Calculated properties

formula	space group	system	theory	remark	workfunction [eV]
FeNi	-	(110)-oriented film, about 10 Å thick	DFT-PBEsol	-	4.72
Mo2NbTaS8	-	two-dimensional structure	DFT-r2SCAN	-	6.13
Cu3Ti-type SnCu3(100) slab	-	6.4 Å film	WC	-	4.55
In3Ni2(10-10) slab	P-3m1, No. 164	7.5 Å film	DFT (LDA)	-	4.42
marcasite-type iron diselenide(010) slab	Pnnm, No. 58	5.8 Å film	DFT-PBE	doubtful	5.05
NbSSe	P6_3mc, No. 186	two-dimensional structure, 4 layers	DFT (LDA)	doubtful	5.91
ruthenium diboride (RuB2)	Pmmn, No. 59	(100) surface plane, 7.1 Å film	DFT-PBEsol	-	4.98
PdPt(110) slab	I4_1/amd, No. 141	5.6 Å film	rev-vdW-DF2	-	5.43